Calculations on the reaction F* + Hf(NMe2)4 → NMe2* + HfF(NMe2)3 (Hf(NMe2)4 = tetrakis(dimethylamido)hafnium) on fluorine-functionalized amorphous HfO2 at a coverage of 6.7 F/nm² (supercell area 1.19 nm², p_gas = 10 Pa) with transition-state theory on r²SCAN+rVV10 (remark: not checked against measurements; one patch of a glass that a learned potential made; the slab has a lower form) yield an Ea,des of the gaseous product at 250 °C (Arrhenius) of 2.14 eV, a log10 of the pre-exponential factor for product desorption in s⁻¹ at 250 °C of 21.4 and a log10 of the rate coefficient for desorption of the gaseous product in s⁻¹ at 250 °C of 0.8. With transition-state theory on ωB97M-V//r²SCAN+rVV10, we obtain for the reaction O-H* + MoO2(acac)2 → O-MoO2(acac)* + Hacac (MoO2(acac)2 = bis(acetylacetonato)dioxomolybdenum) at a full inhibitor layer of bis(dimethylamino)dimethylsilane (bound by SiMe2(NMe2)2 + H* → SiC4H12N* + C2H7N; 1.8 per nm²) on amorphous Al2O3 with 7.2×10¹⁴ OH/cm² (supercell area 1.11 nm², p_gas = 10 Pa) (remark: not checked against measurements; one patch of a glass that a learned potential made; the slab has a lower form; with estimated vibrations) an Ea,des of the gaseous product at 250 °C (Arrhenius) of 0.53 eV and a log10 of the rate coefficient for desorption of the gaseous product in s⁻¹ at 250 °C of 12.8. Calculations on the reaction WCl4* + H2 → WHCl3* + HCl on amorphous SiO2 with 4.1 OH nm⁻² after the reaction O-H* + WCl5 → O-WCl4* + HCl (supercell area 1.45 nm², p_gas = 10 Pa) with transition-state theory on optB88-vdW//r²SCAN+rVV10 (remark: not checked against measurements; one patch of a glass that a learned potential made; the precursor's own reaction is doubtful; the slab has a lower form) yield an Ea,des of the gaseous product at 250 °C (Arrhenius) of 0.46 eV and a log10 of the rate coefficient for desorption of the gaseous product in s⁻¹ at 250 °C of 10.9. With transition-state theory on r²SCAN+rVV10, we obtain for the reaction C2H2N3* + H2 → triazole + H* at a full inhibitor layer of 1,2,4-triazole (bound by triazole → C2H2N3* + ½ H2; 5.6 per nm²) on bare TiN(100) (1.78 nm² cell, gas at 10 Pa) (remark: this method missed its lab check on layers' densities and losses) an Ea,des of the gaseous product at 250 °C (Arrhenius) of 1.20 eV, a log10 of the pre-exponential factor for product desorption in s⁻¹ at 250 °C of 18.4 and a log10 of the rate coefficient for desorption of the gaseous product in s⁻¹ at 250 °C of 6.8. Calculations on the reaction [C3H3N2]* + Ru(tmm)(CO)3 → [C3H3N2]Ru(tmm)(CO)2* + CO (Ru(tmm)(CO)3 = tricarbonyl(trimethylenemethane)ruthenium) at a full inhibitor layer of imidazole (bound by imidazole → C3H3N2* + ½ H2; 6.1 per nm²), less one molecule per cell, on bare Cu(111) (1.48 nm² cell, gas at 10 Pa) with transition-state theory on rev-vdW-DF2//r²SCAN+rVV10 (remark: not checked against measurements; the separated products may be too high; with estimated vibrations) yield an Ea,des of the gaseous product at 250 °C (Arrhenius) of 0.83 eV and a log10 of the rate coefficient for desorption of the gaseous product in s⁻¹ at 250 °C of 6.5. Calculations on the reaction [C4H9S]* + HfCl4 → Cl* + [C4H9S]HfCl3 at a full inhibitor layer of butanethiol (bound by BuSH + NH2* → C4H9S* + NH3; 3.4 per nm²), less one molecule per cell, on (NH2 + H)/Si(100)-(2×1) (1 NH2 and 1 H per dimer, all NH2 on the same side of the row) (supercell area 1.18 nm², p_gas = 10 Pa) with transition-state theory on HSE06-D3(BJ)//r²SCAN+rVV10 (remark: not checked against measurements; the separated products may be too high; with estimated vibrations) yield an Ea,des of the gaseous product at 250 °C (Arrhenius) of 1.58 eV and a log10 of the rate coefficient for desorption of the gaseous product in s⁻¹ at 250 °C of 5.5. Calculations on the reaction N-H* + NiCp2 → N-Ni(C5H5)* + CpH (NiCp2 = bis(cyclopentadienyl)nickel) on amorphous Si3N4 with 4.3 NH2 and 4.3 NH per 100 Å² of surface (supercell area 1.16 nm², p_gas = 10 Pa) with transition-state theory on rev-vdW-DF2//r²SCAN+rVV10 (remark: not checked against measurements; its edge-sharing tetrahedra may be unusually reactive; one patch of a glass that a learned potential made; the slab has a lower form) yield an Ea,des of the gaseous product at 250 °C (Arrhenius) of 0.84 eV and a log10 of the rate coefficient for desorption of the gaseous product in s⁻¹ at 250 °C of 11.1.